First-principles data

Br3Cl4CsW3 (space group P-31c) was studied in r²SCAN+U+rVV10, where its Bader volume averaged over Cs sites equals 39.3 Å^3, its Bader volume averaged over W sites equals 13.9 Å^3, its Bader volume averaged over Br sites equals 39.3 Å^3 and its Bader volume averaged over Cl sites equals 27.1 Å^3.

Li2MgN2H2 (space group Pbcn) was studied in DFT-r2SCAN, where its nearest-neighbour bond length d(N–H) equals 1.03 Å, its nearest-neighbour bond length d(Li–N) equals 2.04 Å and its nearest-neighbour bond length d(Mg–N) equals 2.10 Å.

Sr3Ta2O7 (space group I4/mmm) was studied in DFT-r2SCAN, where its Sr 4d partial density of states at the Fermi level per eV per Sr atom equals 0.069, its Ta 5d partial density of states at the Fermi level per eV per Ta atom equals 0.94 and its O 2p partial density of states at the Fermi level per eV per O atom equals 0.041.

Within r²SCAN+U, CaFeO10Si4 (space group P4/ncc) is found to have a density of states effective mass for electrons of 0.69 m₀, a Nc at 300 K of 1.4e+19 cm⁻³, a splitting between the lowest CB and the next like-spin CB of 0.37 eV, an energy distance to the bottom of the conduction band of opposite spin of 0.15 eV, an effective hole mass for density of states calculations of 15 m₀ and an effective density of states in the valence band at 300 K of 1.5e+21 cm⁻³.